According to r2SCAN+rVV10, tetragonal (P42/nmc) Hf0.5Zr0.5O2 (clamped to the polar phase's (011) plane at +1% biaxial strain, in its own lowest orientation, one quasi-random Hf16Zr16O64 cell) has an average transverse effective charge Z*T of Hf of 5.28 e, an average transverse effective charge Z*T of Zr of 5.37 e and an average transverse effective charge Z*T of O of -2.66 e.